formula & symmetry & functional & remark & heat of formation [eV atom⁻¹] \\
\hline
zirconium vanadium sulfide ZrVS$_{4}$ & P-3m1 & DFT (PBE) & doubtful: it includes the strain energy of another functional's geometry & -1.22 \\
lanthanum manganese iridium germanide La$_{2}$Mn$_{3}$Ir$_{3}$Ge$_{4}$ & P2/m & MACE-MPA-0 (machine-learned potential) & - & -0.49 \\
zirconium molybdenum titanium silicide Zr$_{3}$MoTi$_{4}$Si$_{8}$ & Pmm2 & DFT (PBE) & - & -0.45 \\
zirconium titanium tin sulfide ZrTiSn$_{2}$S$_{8}$ & P2/m & r2SCAN+rVV10 & doubtful: it includes the strain energy of another functional's geometry & -1.08 \\
magnesium aluminum gallium oxide Mg$_{2}$AlGa$_{3}$O$_{8}$ & R-3m & DFT (PBEsol) & - & -2.45 \\
hafnium titanium vanadium silicide HfTi$_{2}$VSi$_{4}$ & Pmmm & LAK & doubtful: it includes the strain energy of another functional's geometry & -0.32 \\
CuAlSSe & Pmm2 & DFT (PBEsol) & - & -0.70 \\
IrNiGeSi & Pm & PET-OMat-S (machine-learned potential) & - & -0.44 \\